{"formula": "Ag₃Po₂Cl₂", "sg": "C2/m, No. 12", "xc": "r2SCAN+rVV10", "ρ × λ (worst axis) [×10⁻¹⁶ Ω m²]": 53.2}
{"formula": "Ti6CTe", "sg": "R-3m", "xc": "r2SCAN", "EFG tensor eigenvalue V_zz for Ti [×10²¹ V/m²]": -5.99, "asymmetry parameter η of the Ti EFG tensor": 0.89, "unsigned quadrupole coupling constant (QCC) of Ti [MHz]": 35.8, "frequency of the uppermost Ti NQR line [MHz]": 7.01, "EFG tensor eigenvalue V_zz for C [×10²¹ V/m²]": 0.90, "asymmetry parameter η of the C EFG tensor": 0.00}
{"formula": "NaHgAlCl₆", "sg": "C2, No. 5", "xc": "HSE06", "calculated band-gap energy [eV]": 4.85}
{"formula": "Ba2Sr6Ca3", "sg": "Immm", "xc": "r2SCAN", "V/N [Å^3/atom]": 56.7}
{"formula": "KHgMnBr₅", "sg": "C2/c, No. 15", "xc": "r2SCAN+U+rVV10", "average Bader volume of K [Å³]": 22.7, "average Bader volume of Hg [Å³]": 21.8, "average Bader volume of Mn [Å³]": 15.1, "average Bader volume of Br [Å³]": 39.5}
{"formula": "CsTlCdCl6", "sg": "P312", "xc": "r2SCAN + SOC", "VB spin splitting [meV]": 24, "conduction-electron spin splitting [meV]": 0.00}
{"formula": "Cs2Li2CeS4", "sg": "C2/m", "xc": "r2SCAN+rVV10", "average Bader volume of Cs [Å³]": 36.3, "average Bader volume of Li [Å³]": 3.5, "average Bader volume of Ce [Å³]": 18.6, "average Bader volume of S [Å³]": 34.1}
{"formula": "NiAu₂(CN)₈·8H₂O", "sg": "P-1, No. 2", "xc": "r2SCAN+rVV10", "O–H nearest-neighbor distance [angstrom]": 0.97, "C–N nearest-neighbor distance [angstrom]": 1.15, "Au–C nearest-neighbor distance [angstrom]": 1.99, "Ni–N nearest-neighbor distance [angstrom]": 2.02}